{"formula": "amorphous In-Ga-Zn oxide (In:Ga:Zn = 2:3:1)", "case": "metal atom (of those within 4 Å) whose 1s level changes most at interstitial H (charge +1)", "xc": "LAK ΔSCF on r2SCAN geometries", "remark": "not checked against measurements; a learned potential made the glass", "1-sigma scatter of the Ga 2p core-electron binding energy shift (ΔCEBE) across 5 sites where the atom concerned is gallium [eV]": 0.27}
{"formula": "gas-phase bond fission of HfCl₃Br yielding HfCl₃ + Br", "xc": "CCSD(T)//ωB97X-D3(BJ)", "remark": "not checked against measurements", "ΔE_diss(0 K) [eV]": 4.50}
{"formula": "stepped Si(001)-(2×1) with rebonded SB steps, H-terminated except at the reaction site", "case": "reaction SiH2(g) → SiH2* (addition to dangling bonds; the Si atom bridges the two sites) at the two atoms of the upper terrace's last dimer (bare Si and bare Si), 4.73 nm² cell", "xc": "rev-vdW-DF2//r2SCAN+rVV10", "remark": "not checked against measurements; a structure isn't fully relaxed", "reaction energy relative to the separated reactants [eV]": -3.43}
{"formula": "an O vacancy with added H near the interface of amorphous HfO2 on amorphous In2O3", "case": "0.0 Å into the amorphous HfO2 from interface 1", "xc": "HSE06", "remark": "one site in one model; a lower structure may be missing; the passivant doesn't stay bonded at the defect; includes a wider rearrangement of the stack; its depth differs with its charge; not checked against measurements", "reaction energy of passivation with H₂ as the atomic reservoir, EF at midgap of amorphous In₂O₃ (negative if exothermic) [eV]": -2.46}
{"formula": "a free-standing (101) film of 5 cation layers cut from tetragonal (P42/nmc) ZrO2", "case": "indexed on a 3.6 × 3.6 × 5.2 Å cell, with 6 H2O taken up on each face per 45 Å² cell", "xc": "one-shot HSE06 on r2SCAN+rVV10 orbitals and geometries", "remark": "the same calculation in r2SCAN+rVV10 missed its lab check", "surface energy per unit area (mean of both faces, relative to the crystal and free H2O at 0 K) [J m-2]": -0.58, "integral adsorption energy per H₂O, starting from the uncovered film (negative for exothermic uptake) [eV]": -0.825}
{"formula": "amorphous HfO₂ with an areal OH density of 6.7 groups/nm²", "case": "reaction O-H* + Ti(OiPr)4 → O-Ti(OiPr)3* + iPrOH (first ligand exchange), 1.19 nm² cell", "xc": "r2SCAN+rVV10", "remark": "one patch of a glass that a learned potential made", "product-state bond length of the newly formed Ti–O bond [angstrom]": 2.07}
{"formula": "aqueous oxidation of the Si-Si bond of Si(OH)-Si at a corner of a ten-atom cage cut from silicon and capped with H, as on a (111) face (a cluster model of silicon) by peracetic acid", "case": "3 further explicit waters, etchant at 1 mol/L, multistep oxidation", "xc": "PBE0-D3(BJ)/SMD//B3LYP-D4", "remark": "this method missed its lab check", "free energy of the pre-reaction complex with respect to the isolated reactants at 25 °C [kJ/mol]": 12.3, "ΔG‡(TS1) relative to separated reactants (Si–O formation + 2 H transfers, 25 °C) [kJ/mol]": 72.0, "free energy ΔG of the reaction intermediate referenced to infinitely separated reactants (adduct, 25 °C) [kJ/mol]": 73.8, "Gibbs free energy change from the free reactants to the second transition state (Si–O bond forms as the Si–Si and O–O bonds break) at 25 °C [kJ/mol]": 81.4, "Gibbs free energy change from the separated reactants to the product complex at 25 °C [kJ/mol]": -462.2}
{"formula": "gaseous MnCl(CO)4⁻", "case": "anion of: tetracarbonylchloromanganese", "xc": "ωB97M-V//ωB97X-D3(BJ)", "spin multiplicity of the lowest electronic state": 2}
{"formula": "cyclic fragment cyclo[CH(SiCl₂)CHCHCHCH] on the Si-terminated IrSi(011) slab (cell axes b < a < c)", "xc": "rev-vdW-DF2", "closest Si(ads)–Ir(surf) contact [angstrom]": 2.35, "closest C(ads)–Si(surf) contact [angstrom]": 1.94, "closest C(ads)–Ir(surf) contact [angstrom]": 2.35, "Cl-Si bond length of the adsorbed species [angstrom]": 2.12, "Si-C bond length of the adsorbed species [angstrom]": 1.88, "largest C-C bond length inside the adsorbate [angstrom]": 1.56}
{"formula": "amorphous SiO2 on amorphous InGaZnO4", "case": "O atom (bonded to 2 Si at 1.67 to 1.68 Å and 1 In at 2.34 Å; 5.4 Å from the defect's centre; 2.9 Å into the amorphous SiO2 from the interface) at an O vacancy (charge +2; 1.3 Å into the amorphous InGaZnO4 from the interface) in a stack", "xc": "r2SCAN ΔSCF on HSE06 geometries", "remark": "atoms' shifts narrowly missed their lab check; one small model of the interface; includes a wider rearrangement of the stack; atoms move off their sites; includes this model's interface dipole; not converged with the cell's size", "O 1s chemical shift from the average binding energy in the bulk-like region of the amorphous InGaZnO₄ in the absence of the defect [eV]": 2.73}
{"formula": "the gas-phase reaction Ge(dmamp)2 + H2O → Ge(OH)(dmamp) + Hdmamp", "case": "dmamp: 1-dimethylamino-2-methyl-2-propoxo", "xc": "PBE0-D3(BJ)", "remark": "not checked against measurements", "ΔH_rxn at 298 K [kJ/mol]": 18.1, "ΔrS(298 K, 1 bar) [J/(mol K)]": 52}
{"formula": "Fe", "sg": "Im3̄m, No. 229", "case": "one carbon atom captured by a single vacancy, ferromagnetic, C next to 5 Fe", "xc": "RPBE", "remark": "rough, from a coarse k-mesh", "relaxation volume [Å³]": 1.9}
{"formula": "bimolecular surface reaction of Al(CH₃)₂ and MoO₂Br₂ adsorbates to Al(CH₃)₂Br and MoO₂Br adsorbates on the (321) face of molybdenum", "xc": "r2SCAN+rVV10//rev-vdW-DF2", "remark": "this method puts whole depositions too far uphill", "ΔEr (each adsorbed species calculated separately) [eV]": 0.10}
{"formula": "monoclinic Ga₂O₃", "case": "P substituting for O (P_O), charge +2, spin 1/2, on the O site with 3 Ga at a mean 1.91 Å, about C1 symmetry, nucleus: Ga with 3 O at 1.80 to 1.85 Å and 1 P at 2.24 Å, 2.24 Å from the atom with the most spin", "xc": "r2SCAN on HSE06 geometries", "remark": "this charge is never the stable one; the isotropic part lacks core polarization; in a test radical the isotropic part was over 25% off the all-electron value", "Fermi contact term for ⁶⁹Ga [MHz]": -45.4, "b(⁶⁹Ga) (axial hf term, A∥ = a + 2b) [MHz]": 2.82}
{"formula": "the gas-phase dissociative electron attachment e⁻ + FeI3 → FeI2 + I⁻", "xc": "PBE0-D3(BJ)//ωB97X-D3(BJ)", "remark": "not checked against measurements", "thermodynamic threshold (T = 0 K) [eV]": -1.61}
{"formula": "the aqueous cleavage of the W-O bond of WO2(OH)-OWO2OH (a cluster model of WO3) by NH3", "case": "3 further explicit waters, etchant at 1 mol/L, a path on which the metal first binds the new group", "xc": "PBE0-D3(BJ)/SMD//B3LYP-D4", "remark": "this method missed its lab check; the change with temperature is unreliable; the metal has fewer neighbors than in many solids, so may react far more easily than its film; the metal may hold too few waters; ωB97M-V's barriers on metals are below measured ones; forms with a further bridge, which can be much lower, were left out", "lg(k/s⁻¹) per bond from Eyring theory at 80 °C and c(etchant) = 1 mol/L": 1.5}
{"formula": "C-type Y₂O₃", "case": "Zr substituting for Y next to Al substituting for Y (Zr_Y–Al_Y), charge -1, C1 symmetry", "xc": "PBEsol at r2SCAN's lattice", "remark": "the structure may be metastable in r2SCAN", "average distance between the defect Al atom and 3 neighboring O atoms [angstrom]": 1.861}
{"formula": "α-cristobalite SiO2(101) with 4.9 single silanols per nm²", "case": "etch step (*O)SnF3 + HCl(g) → *OH + SnClF3(g) (HCl breaking the last Sn-O back bond; once the site has reacted with 2 HF; Sn in place of the reacting Si atom; the site also has a dative bond to *OH), 1.63 nm² cell", "xc": "r2SCAN+rVV10", "remark": "the saddle covers only part of the step", "out-of-plane dipole change per cell at the transition state (relative to the surface before reaction, positive outwards) [e Å]": 0.02}
{"formula": "the aqueous conversion of [YF(OH)(H2O)6]⁺ (dodecahedral, singlet) to [YF(OH)(H2O)4]⁺ (octahedral, singlet)", "case": "balanced by liquid water", "xc": "PBE0-D3(BJ)/SMD//B3LYP-D4 with no outer waters", "remark": "not checked against measurements", "standard Gibbs free energy change at 25 °C [kJ/mol]": -9.2}
{"formula": "amorphous HfO2 and amorphous SiO2 between TiN(001) electrodes with 1.7 more O per nm²", "case": "O atom (bonded to 1 Si at 1.59 Å and 1 Ti at 1.85 Å with an angle of 157°; 2.0 Å into the amorphous SiO2 from the electrode's outer plane) in a stack", "xc": "LAK ΔSCF on r2SCAN geometries", "remark": "atoms' shifts narrowly missed their lab check; one small model of the interface; the oxide's binding energies are probably too high", "BE(O 1s) from the Fermi level after calibration against a single measured line [eV]": 530.64}
{"formula": "isolated neutral He–N diatomic system", "case": "lowest electronic state found, head-on collision, by centre-of-mass energy", "xc": "scalar-relativistic CCSD(T)", "remark": "not checked against measurements", "internuclear separation at closest approach for E = 1000 eV [angstrom]": 0.1142, "internuclear separation at closest approach for E = 3000 eV [angstrom]": 0.0506}
{"formula": "N on O's site in amorphous In-Zn oxide (In:Zn = 1:5)", "case": "mean over sites", "xc": "HSE06", "remark": "a learned potential made the glass; not checked against measurements, and a related check on crystals missed; a single hole may be bound too weakly", "(+/0) donor level below the conduction band [eV]": 0.41, "(0/-) acceptor level below the conduction band [eV]": 0.71, "(+/0) donor level above the valence band [eV]": 1.64, "(0/-) acceptor level above the valence band [eV]": 1.35}
{"formula": "hexafluoroacetylacetone (enol) adsorbed on hydroxylated anatase TiO2(001), with 4.7 terminal OH per nm²", "case": "coverage 0.78 per nm², intact", "xc": "rev-vdW-DF2//r2SCAN+rVV10", "remark": "not checked against measurements; the real surface's reconstruction is left out", "electronic adsorption energy ΔE_ads, exothermic negative [eV]": -0.69}
{"formula": "a free-standing (100) film of 8 cation layers cut from rock salt (Fm-3m) MgO", "case": "in-plane lattice relaxed, with areas as cut, bare", "xc": "r2SCAN+rVV10", "remark": "not checked against measurements; the k-mesh can miss a band edge", "mean ionization potential (IP) of the top and bottom surfaces [eV]": 5.47, "electron affinity χ (two-surface average) [eV]": 1.16, "calculated band gap (counting any surface states) [eV]": 4.32}
{"formula": "the gas-phase ligand exchange Ni(acac)2 + AlH3 → NiH(acac) + AlH2(acac)", "case": "acac: acetylacetonate", "xc": "ωB97M-V//ωB97X-D3(BJ)", "remark": "not checked against measurements; a ground state's spin is unsure", "TS enthalpy at 298 K vs. separated reactants (triplet path, step 2 of 2) [kJ/mol]": -146.9}
{"formula": "cleavage of adsorbed C₂H₂ into 2 surface-bound CH fragments on the Si-terminated (210) facet of TiSi (unit cell with b < c < a)", "xc": "r2SCAN+rVV10//rev-vdW-DF2", "remark": "the same calculation in rev-vdW-DF2 missed its lab check", "Ea from the adsorbed reactant [eV]": 1.39, "transition-state energy relative to the gas-phase reactant [eV]": -1.34}
{"formula": "a-InZnO (In:Zn = 1:3)", "case": "O atom (bonded to 1 In and 3 Zn; 2.66 Å from the defect) at an O vacancy holding one H (charge -1; as H on metal; the missing O was bonded to 1 In and 3 Zn; nearest metals Zn at 1.5 Å, Zn at 1.7 Å, Zn at 1.8 Å, Zn at 2.6 Å and Zn at 2.9 Å)", "xc": "LAK on r2SCAN geometries", "remark": "such values missed their lab check; a learned potential made the glass; metals trap two of the electrons, and in HSE06 such forms are almost never as stable as charge +1", "oxygen-17 quadrupolar coupling C_Q [MHz]": -2.43}
{"formula": "gaseous TiCpF2", "case": "name: (cyclopentadienyl)difluorotitanium", "xc": "ωB97M-V//ωB97X-D3(BJ)", "remark": "a ground state's spin is unsure; spin-contaminated", "anion relaxation energy (E_relaxed − E_neutral geometry) [eV]": -0.22}
{"formula": "C diffusion along the Σ3 (112)[1-10] symmetric tilt grain boundary in bcc W", "xc": "r2SCAN", "remark": "this method missed its lab check", "segregation energy from the W lattice interior, most stable bulk site as reference (negative = stable segregation) [eV]": -1.70}
{"formula": "gas-phase DEA pathway of TiCl(OH) with TiCl⁻ as the ionic fragment and OH as the neutral fragment", "xc": "CCSD(T)//ωB97X-D3(BJ)", "remark": "not checked against measurements", "thermodynamic threshold (T = 0 K) [eV]": 4.20}
{"formula": "P63mc GaN containing 1.2×10²¹ cm⁻³ of Ge_N substitutional defects (2.78% of N sites)", "case": "periodic array of neutral dopants, at the undoped r2SCAN lattice, no spin-orbit coupling", "xc": "TASK on r2SCAN geometries", "remark": "not checked against measurements", "conduction-band shift ΔEc relative to the undoped crystal, aligned at the host cores [eV]": 0.090, "conduction-band-edge spectral weight after doping [%]": 93, "fraction of the conduction band edge state on germanium [%]": 0.9, "conduction band edge spin splitting (minority minus majority) [eV]": 0.015}
{"formula": "TiN(100) (clean surface)", "case": "reaction MoCl5 → MoCl5* (between the inhibitors) at a full inhibitor layer of benzotriazole (bound by benzotriazole → C6H4N3* + ½ H2; 5.0 per nm²), less one molecule per cell,, 1.78 nm² cell", "xc": "rev-vdW-DF2//r2SCAN+rVV10", "remark": "not checked against measurements; its electronic state is in doubt; the adsorbed precursor is ionized, so this holds only at about one per cell; the top may be a constrained point on the way into the layer", "ETS − EIS, with the adsorbed state as initial state (IS) [eV]": 1.66}